DFT results

r2SCAN predicts that AgCu2FrSe2 (No. 12) has a r2SCAN gap without the coupling of 1.81 eV.
r2SCAN predicts that BaAgAsTe3 (P21/m) has a r2SCAN gap without the coupling of 0.32 eV.
r2SCAN gives Cd4F12Li3Rb (No. 204) a r2SCAN gap without the coupling of 4.28 eV.
r2SCAN gives Cu3SeTaTe3 (No. 160) a r2SCAN gap without the coupling of 1.24 eV.
r2SCAN predicts that CsF3Rb2 (No. 71) has a r2SCAN gap without the coupling of 6.12 eV.
r2SCAN gives CaF3Na (No. 62) a r2SCAN gap without the coupling of 7.42 eV.
r2SCAN predicts that AuLa5Se8 (No. 82) has a r2SCAN gap without the coupling of 1.06 eV.
r2SCAN predicts that GaInSSe3Zn (No. 1) has a r2SCAN gap without the coupling of 1.94 eV.